[rev-vdW-DF2] *CH3CHOH → *CH2CHOH + *H over W(110) (remark: this method missed its lab check): transition-state energy relative to the adsorbed reactant = 0.36 eV
[rev-vdW-DF2] HI adsorbed on Ni/Si-terminated NiSi(010) (axes b < a < c) (remark: this method missed its lab check): binding energy to the surface (negative if bound) = -0.43 eV